Computed values

With PBE0-D3(BJ), we obtain for the gas-phase reaction BMeF2 → BMeF + F a B-F distance to the leaving ligand in the reactant of 1.323 Å, a total Wiberg-Mayer bond order to the leaving ligand of 0.98, a relaxed force constant of the bond that breaks of 658 N/m, a Bader charge on the leaving ligand in the reactant of -0.84 e and an electronic dissociation energy to unrelaxed fragments of 711 kJ/mol.